First-principles data

[DFT (PBE)] rocksalt ZrC(0 0 1) slab, 18.7 Å thick film (remark: doubtful: it includes the strain energy of another functional's geometry): surface energy = 1.54 J/m2; vs experiment: ZrC (Fm-3m): mean surface energy 0.9 J/m²
[DFT (PBE)] TiW(0 1 0) slab (Cmmm), 13.7 Å thick film: surface energy = 2.43 J/m2
[DFT (PBEsol)] wurtzite GaAs (P63mc), (11-20) surface, 6.0 Å film: surface energy = 0.64 J/m2; vs experiment: GaAs (F-43m): surface energy 0.76 J/m² (single crystal, (110) face, double cantilever beam)
[SevenNet-0 (machine-learned potential)] orthorhombic PtSi(0 0 1) slab (Pnma), 11.8 Å thick film: surface energy = 0.85 J/m2
[EAM (force field)] AuAg3(11-20) slab (R-3m), 4.4 Å thick film: surface energy = 1.12 J/m2
[r2SCAN meta-GGA] YScInN3(11-20) slab (P3m1), 6.6 Å thick film (remark: doubtful: it includes the strain energy of another functional's geometry): surface energy = 2.10 J/m2
[PET-OMat-S (machine-learned potential)] HfZr2CN2 (P-3m1), (10-10) surface, 11.2 Å film: surface energy = 2.53 J/m2
[PET-OMat-S (machine-learned potential)] C49 TiSi2(0 0 1) slab, 3.6 Å thick film: surface energy = 1.65 J/m2